According to PET-OMat-S (machine-learned potential), Li₆ZnGa₂ (C2/m) has a compression modulus of 26 GPa.
At the LDA level, a 2D sheet of TiSnS₄ (C2/m) (2 layers) shows an electron work function of 6.5 eV.
According to PET-OMat-S (machine-learned potential), an Y_Ba center in Ba₃Ac (P6₃/mmc) (1 in 18) has a substitution energy E_sub of 0.5 eV.
According to PBEsol, a (100)-oriented surface of ZrGeO₄ (zirconium orthogermanate) (I-4m2) (5.7 Å film) has an average nearest-neighbor distance of 1.865 Å, a z_max − z_min of the slab's atomic positions of 4.690 Å and a shortest interatomic distance of 1.761 Å.